Calculated properties

With r2SCAN, we obtain for Al2N (space group R3m) an energy relative to competing phases of 93 meV per atom and a DOS at the Fermi level of 0.12 per eV per atom.
With r2SCAN, we obtain for hexagonal KLaF4 (space group P-6) an energy relative to competing phases of 5 meV per atom.
With r2SCAN, we obtain for Pb12O17 (space group P1) (remark: with spin-orbit coupling) an energy relative to competing phases of 31 meV per atom.
Calculations on Ge3SeS2 (space group Pnma) with r2SCAN+rVV10 yield an energy relative to competing phases of 22 meV per atom.
With r2SCAN+rVV10, we obtain for LiBi3O3SICl (space group P21/m) (remark: with spin-orbit coupling) an energy relative to competing phases of 48 meV per atom.
With HSE06, we obtain for Sc2Ga4O9 (space group C2/m) an energy relative to competing phases of 9 meV per atom.
With r2SCAN, we obtain for Mg31Zn8RuO40 (space group P4/m) an energy relative to competing phases of 39 meV per atom and a cohesion energy of 4.92 eV/atom.
Calculations on CuBeAl2GeAs3S2 (space group C222) with r2SCAN yield an energy relative to competing phases of 63 meV per atom.